Calculated properties

Q: What does GGA-PBEsol give for the (100) surface of Zr3Ni (space group Cmcm, no. 63) (film 8.0 angstroms in thickness)?
A: The surface energy is 2.0 J/m².

Q: What does HISS give for the (110) surface of RbHgF2Br (space group P21/m) (7.8 Å film)?
A: The computed band gap is 4.7 eV.

Q: What does PET-MAD-S 1.6 (machine-learned potential) give for ordered Zr0.75Ti0.25Te2 (space group R-3m, no. 166) (remark: doubtful: it includes the strain energy of another functional's geometry)?
A: The formation energy is -1.0 eV per atom.

Q: What does HSE give for Al-site Cd (next to 4 As) in Ga2Al4As5Sb (space group R3, no. 146) (sublattice concentration 1/16)?
A: The computed widest gap near the Fermi level is 1.391 eV and the computed gap between filled and empty levels is 0.000 eV.

Task: estimate the SevenNet-l3i5 (machine-learned potential) result for NdIrInGa4 (space group P4/mmm, no. 123).
Answer: volume 20 Å³ per atom

Task: estimate the GGA-PBEsol result for ordered BaSi0.5Ge1.5 (space group Imm2, no. 44).
Answer: mean distance from Ge to its 3 nearest neighbours 2.558 Å

Task: estimate the SevenNet-0 (machine-learned potential) result for Sc3IrRhCu (space group C2/m, no. 12).
Answer: volume 17 Å³ per atom

Task: estimate the r2SCAN+D4 result for the (110) surface of Fr2Te3 (space group Cmc21, no. 36) (film 13.9 angstroms in thickness).
Answer: ionization potential 4.1 eV

Task: estimate the HSE result for Al-site Zn (site 2 of 3) in TiCu6Al6 (space group C2/m, no. 12) (sublattice concentration 1/12) (remark: doubtful: it includes the strain energy of another functional's geometry).
Answer: substitution energy 0.5 eV

Task: estimate the r²SCAN result for Cu substituting for W (12-fold site) in W (space group Pm-3n) (1 in 32).
Answer: lattice constant a 5.038 Å, mean distance from the doped site to its 12 nearest neighbours 2.792 Å and change in volume per atom -0.965 %

Task: estimate the r²SCAN result for CoMgIn3 (space group Pm-3m, no. 221).
Answer: formation energy 0.1 eV per atom

Task: estimate the BEEF-vdW result for the neutral Ta vacancy (site 2 of 2) in Zr2Ta3C5 (space group I4/mmm, no. 139) (50-atom simulation cell).
Answer: density of states within about 0.4 eV of the Fermi level 0.246 states/eV per atom

Q: What does r2SCAN+SOC give for the neutral Zn vacancy (site 4 of 4) in ScHf3Zn8 (space group P3m1, no. 156) (36-atom simulation cell)?
A: The density of states within about 0.4 eV of the Fermi level is 0.827 states/eV per atom.

Task: estimate the BLYP result for Sc4CSeS2 (space group I4/mmm) (remark: doubtful: it includes the strain energy of another functional's geometry).
Answer: formation energy -1.5 eV per atom

Task: estimate the r²SCAN result for Rh-site Co (next to 8 Al and 6 Rh) in Rh4CuAl3 (space group Pmmm, no. 47) (sublattice concentration 1/16).
Answer: substitution energy 1.5 eV

Task: estimate the GGA-PBEsol result for O-site P (site 1 of 4) in mullite-type Bi2Fe4O9 (sublattice concentration 1/18) (remark: not the ground state; doubtful).
Answer: substitution energy 2.6 eV